Simulation summary

With HSE06 with spin–orbit coupling, we obtain for holes in Ga(SO4)F (C2/c) a thermopower at room temperature for a doping level of 1e+18 cm⁻³ of 620 μV K⁻¹, a thermopower at room temperature for a doping level of 1e+19 cm⁻³ of 422 μV K⁻¹, a thermopower at room temperature for a doping level of 1e+20 cm⁻³ of 231 μV K⁻¹ and a thermopower at room temperature for a doping level of 1e+21 cm⁻³ of 86 μV K⁻¹.

Calculations on B19 RhMo with DFT (r2SCAN) yield a ΔH_f of -0.2 eV/atom.